Simulation summary

Crystal; Case; Functional; Remark; Result
CO2* → CO* + O* on Si/Ti-terminated Ti5Si3(0001); -; rev-vdW-DF2; "the program warned about an electronic state; the saddle is mainly another motion than the bond's breaking"; "C-O bond length in the transition state (breaking bond) 1.42 Å; magnitude of the TS imaginary frequency with the slab atoms held fixed 75 1/cm; ZPE correction to Ea,fwd -0.06 eV"
hydroxylated hexagonal La2O3(0001) at a coverage of 10.0 OH per nm²; reaction OH* + aniline → NHPh* + H2O (surface group's replacement), 1.20 nm² cell; RPBE//r2SCAN+rVV10; "not checked against measurements; a higher saddle may lie on the way; the barrier may be largely the molecule's release from another site; the product isn't quite the equation's; the saddle covers only part of the step; the saddle may be that of another motion"; "transition state energy with respect to the isolated reactants 1.20 eV; reverse barrier from the adsorbed products 0.25 eV"